Simulation summary

Ir$_2$RuLa$_6$Cl$_3$ [C2/m] by r2SCAN+rVV10 → 5d orbital population per Ir atom (occupied states) 8.0, centroid of the occupied Ir 5d PDOS (E$_F$ = 0) -2.74 eV, 3p orbital population per Cl atom (occupied states) 5.4, centroid of the occupied Cl 3p PDOS (E$_F$ = 0) -6.12 eV
Sr2RhSbO6 [P21/c] by r2SCAN → 2p orbital population per O atom (occupied states) 5.1, centroid of the occupied O 2p PDOS (E$_{VBM}$ = 0) -3.52 eV
C$_{18}$H$_{16}$N$_2$O [P$\bar{1}$] by r2SCAN+rVV10 → 2p orbital population per C atom (occupied states) 2.8, centroid of the occupied C 2p PDOS (E$_{VBM}$ = 0) -4.79 eV, 1s orbital population per H atom (occupied states) 0.7, centroid of the occupied H 1s PDOS (E$_{VBM}$ = 0) -5.37 eV, 2p orbital population per O atom (occupied states) 4.6, centroid of the occupied O 2p PDOS (E$_{VBM}$ = 0) -3.04 eV
Ag$_2$PtPdBa$_6$ [P2$_1$/c] by r2SCAN → 4d orbital population per Ag atom (occupied states) 9.9, centroid of the occupied Ag 4d PDOS (E$_F$ = 0) -4.78 eV
Ca3N2 [Pbcn] by r2SCAN → 2p orbital population per N atom (occupied states) 4.9, centroid of the occupied N 2p PDOS (E$_{VBM}$ = 0) -0.72 eV
Al$_2$ZnAg$_5$ [Pbam] by r2SCAN → 4d orbital population per Ag atom (occupied states) 9.8, centroid of the occupied Ag 4d PDOS (E$_F$ = 0) -5.57 eV, 3d orbital population per Zn atom (occupied states) 10, centroid of the occupied Zn 3d PDOS (E$_F$ = 0) -7.98 eV, 3p orbital population per Al atom (occupied states) 2.7, centroid of the occupied Al 3p PDOS (E$_F$ = 0) -3.64 eV
2H-silver gallium oxide by r2SCAN → 4d orbital population per Ag atom (occupied states) 9.7, centroid of the occupied Ag 4d PDOS (E$_{VBM}$ = 0) -3.24 eV, 4s orbital population per Ga atom (occupied states) 0.5, centroid of the occupied Ga 4s PDOS (E$_{VBM}$ = 0) -6.50 eV, 4p orbital population per Ga atom (occupied states) 0.7, centroid of the occupied Ga 4p PDOS (E$_{VBM}$ = 0) -4.49 eV
Pt$_2$PdSrGe$_2$ [P$\bar{3}$m1] by r2SCAN → 4d orbital population per Pd atom (occupied states) 9.3, centroid of the occupied Pd 4d PDOS (E$_F$ = 0) -3.10 eV, 5d orbital population per Pt atom (occupied states) 9.0, centroid of the occupied Pt 5d PDOS (E$_F$ = 0) -3.74 eV, 4s orbital population per Ge atom (occupied states) 1.5, centroid of the occupied Ge 4s PDOS (E$_F$ = 0) -9.17 eV
Pt$_6$TiSb [P4/mmm] by r2SCAN → 3d orbital population per Ti atom (occupied states) 2.7, centroid of the occupied Ti 3d PDOS (E$_F$ = 0) -3.48 eV, 5d orbital population per Pt atom (occupied states) 9.0, centroid of the occupied Pt 5d PDOS (E$_F$ = 0) -3.86 eV, 5s orbital population per Sb atom (occupied states) 1.7, centroid of the occupied Sb 5s PDOS (E$_F$ = 0) -10.64 eV
hexagonal tungsten trioxide [P6/mmm] by r2SCAN → 5d orbital population per W atom (occupied states) 3.0, centroid of the occupied W 5d PDOS (E$_{VBM}$ = 0) -4.59 eV, 2p orbital population per O atom (occupied states) 4.8, centroid of the occupied O 2p PDOS (E$_{VBM}$ = 0) -2.85 eV
PbAg$_6$Cl$_8$ [R$\bar{3}$] by r2SCAN → 4d orbital population per Ag atom (occupied states) 9.9, centroid of the occupied Ag 4d PDOS (E$_{VBM}$ = 0) -2.02 eV, 6s orbital population per Pb atom (occupied states) 2.0, centroid of the occupied Pb 6s PDOS (E$_{VBM}$ = 0) -7.06 eV, 6p orbital population per Pb atom (occupied states) 1.2, 3p orbital population per Cl atom (occupied states) 5.6
SrCe2PuAs4 [P2/m] by r2SCAN+rVV10 → 5d orbital population per Ce atom (occupied states) 2.1, 4f orbital population per Ce atom (occupied states) 1.0, centroid of the occupied Ce 4f PDOS (E$_F$ = 0) -0.59 eV, 6d orbital population per Pu atom (occupied states) 2.2, 5f orbital population per Pu atom (occupied states) 5.3, centroid of the occupied Pu 5f PDOS (E$_F$ = 0) -0.98 eV